Simulation summary

Ga3Al3P4As2 [No. 25] was studied in SevenNet-l3i5 (machine-learned potential), where its lowest optical-branch frequency at the BZ center (negative for an imaginary mode) equals 60.32 cm-1.